{"compound": "ordered PbGe₀.₇₅Sn₀.₂₅", "space_group": "R3m", "method": "rev-vdW-DF2", "energy of formation [eV/atom]": 0.2}
{"compound": "Pb₅SSe₃Te", "space_group": "I4mm", "system": "under uniaxial strain of -2.25% in the [001] direction, other dimensions fixed", "method": "GFN1-xTB (tight binding)", "remark": "without LO-TO splitting", "top optical phonon [cm-1]": 273}
{"compound": "Tl₂Au₂Se₃S", "space_group": "Amm2", "system": "+1.2% uniaxial strain parallel to [010]", "method": "HISS", "remark": "doubtful", "computed smallest direct gap [eV]": 1.481}
{"compound": "ZrTa₃Zn₂", "space_group": "Fmm2", "method": "DFT-PBEsol", "phonon-limited resistivity at 300 K [μΩ cm]": 70}
{"compound": "gamma-H4NBr", "space_group": "P4/nmm", "system": "-0.75% uniaxial strain along [100]", "method": "r2SCAN+D3(BJ)", "remark": "without LO-TO splitting", "top optical phonon [cm-1]": 3268, "lab value": "unstrained H4NBr (phase II, disordered cubic (CsCl type), P-43m): highest zone-centre phonon = 3135 cm⁻¹ (single crystal, 300 K, F2 N-H stretch (nu3), highest Raman-active fundamental, Raman scattering)"}
{"compound": "Tl₂Cu₆Se₃S", "space_group": "Cm", "method": "DFT (r2SCAN)", "density [g/cm³]": 7.594, "mean distance to the nearest neighbour [Å]": 2.506, "lattice constant a [Å]": 14.64, "lattice constant b [Å]": 3.888, "lattice constant c [Å]": 8.678, "β of the conventional cell [°]": 110.4}
{"compound": "In2GaAlP4", "space_group": "Pm", "method": "DFT-PBEsol", "remark": "doubtful", "mean electronic relative permittivity": 10.31, "long-wavelength refractive index (mean over directions)": 3.211}
{"compound": "ScHfTi₂N₄", "space_group": "P2/m", "method": "DFT (r2SCAN)", "lattice constant a [Å]": 5.346, "lattice constant b [Å]": 3.096, "lattice constant c [Å]": 5.356, "density [g/cm³]": 7.453, "mean distance to the nearest neighbour [Å]": 2.169, "β of the conventional cell [°]": 109.4}